Calculated properties

Ti$_{24}$N$_{31}$ [Cmmm, orthorhombic] by r2SCAN => volume 10.6 Å³ per atom
Ni$_{2}$RuSi$_{6}$ [P$\bar{3}$m1, trigonal] by r2SCAN => net magnetic moment 0.00 μB per atom
Cs$_{3}$CaSn$_{2}$Br$_{9}$ [Ima2, orthorhombic] by r2SCAN+rVV10 => volume 37.4 Å³ per atom
Ra$_{3}$Mo$_{2}$O$_{9}$ [R$\bar{3}$m, rhombohedral], (0001) facet by r2SCAN+U (remark: about 1.6 eV more on a face of like energy; the crystal distorts in a learned potential) => semilocal electron affinity 2.16 eV, semilocal ionisation energy 4.62 eV
Pr$_{3}$RhTe$_{4}$ [Cc, monoclinic] by r2SCAN+rVV10 => formation energy -1.59 eV per atom
Hf$_{7}$Ge$_{15}$O$_{40}$(BO$_{4}$)(AsO$_{4}$) [P1, triclinic], spin-paired calculation by r2SCAN => formation energy -2.30 eV per atom
Ti$_{4}$Ni$_{11}$Pt [C2/m, monoclinic] by r2SCAN => density 9.12 g/cm³, energy above competing phases 9 meV/atom, cohesive energy 5.23 eV/atom, states at Fermi level 0.16 per eV per atom
Zr$_{4}$Pb$_{3}$C$_{2}$ [P$\bar{6}$m2, hexagonal] by r2SCAN => volume 20.1 Å³ per atom
Bi$_{2}$HgO$_{4}$ [P2$_{1}$/c, monoclinic] by HSE06 => theoretical least direct gap 3.28 eV
AgHgVO4 [Fdd2], gap: HSE06, wavelength: 355, thickness: 500 by r2SCAN => theoretical Kane energy of the transition across the least direct gap 0.03 eV
TmRhGe [Pnma], (301) surface by r2SCAN => surface energy 1.64 J/m²
Rb$_{3}$TlCu$_{2}$Nb$_{2}$O$_{2}$Te$_{6}$ [P2$_{1}$, monoclinic] by r2SCAN => volume 33.4 Å³ per atom
TlLa$_{2}$AlTa$_{2}$O$_{10}$ [C2/c, monoclinic] by r2SCAN => net magnetic moment 0.00 μB per atom
Mg$_{2}$MnN$_{2}$ [P$\bar{3}$m1, trigonal], (0001) facet by r2SCAN+rVV10 => surface energy 0.75 J/m²
Y8Si5 [I4/mcm], element: Si by r2SCAN => surface energy of the lowest termination of the easiest face 1.01 J/m²
LaNiGa$_{3}$ [Pmma, orthorhombic], spin-paired calculation by r2SCAN => formation energy -0.56 eV per atom
HfWMoC$_{2}$N$_{2}$H$_{2}$ [P3m1, trigonal] by r2SCAN+rVV10 => formation energy -0.57 eV per atom
Ru5GaAl7 [I4mm] by r2SCAN => shear modulus 116 GPa, Young's modulus 289 GPa
Y$_{6}$Mg$_{3}$O$_{2}$N$_{2}$H$_{2}$Se$_{6}$ [P$\bar{1}$, triclinic] by r2SCAN => net magnetic moment 0.00 μB per atom
ZrTeO$_{5}$ [C2/c, monoclinic], neutral oxygen vacancy defect (Vac$_{O}$), O-rich by r2SCAN => formation energy 2.33 eV
Ca$_{3}$Cd(O$_{2}$)$_{4}$ [R$\bar{3}$, rhombohedral] by HSE06 => theoretical least direct gap 4.98 eV, theoretical band gap with spin-orbit coupling 4.81 eV, density 3.82 g/cm³, energy above competing phases 91 meV/atom
Ti4Ni5Sb5 [I-4], (121) surface, no spin by r2SCAN => surface energy 1.57 J/m²
Sc$_{12}$Hf$_{11}$WN$_{24}$ [P$\bar{3}$m1, trigonal], (01$\bar{1}$2) facet by the study of adsorption in HSE06 (starting from r2SCAN's structures) => adsorption energy of H by HSE06 -0.67 eV, adsorption energy of N by HSE06 -1.03 eV, adsorption energy of H less that of N by HSE06 0.35 eV
Hf$_{5}$ZrS$_{8}$ [Cm, monoclinic] by r2SCAN => net magnetic moment 0.00 μB per atom